{"formula": "RbCuZrS₃", "sg": "Cmcm, #63", "xc": "r2SCAN0", "formation enthalpy [eV per atom]": -1.58}